Calculated properties

Crystal, System, Theory, Average length of the bonds undergoing the stretching vibration [Å], Longitudinal Cartesian force constant between the bonded atoms [eV/Å²]
Si(001)-2x1 with a chemisorbed Cl layer, "band of the Ge-Cl stretch of Cl bonded to Ge (one mode per cell) at the reacting site before the step SiCl2(g) + Cl* → SiCl3* (at a surface Ge atom next to Si), 2.4 nm² cell", r2SCAN+rVV10, 2.167, 12.6